{"formula": "Cu1 In4 Ir1", "sg": "Fmmm", "case": "neutral V_Ir defect, supercell size: 24 atoms, reference: pure elements", "xc": "r2SCAN+SOC", "remark": "doubtful: it includes the strain energy of another functional's geometry", "defect formation energy [eV]": 1.03}
{"formula": "Cu4 Ni3", "sg": "C2/m", "case": "(001)-oriented surface, 10.4 Å slab", "xc": "DFT-r2SCAN", "density of states within about 0.2 eV of the Fermi level [states/eV per atom]": 0.744, "spin polarisation near the Fermi level [%]": -52.46, "largest spin moment on one atom [μB]": 0.685}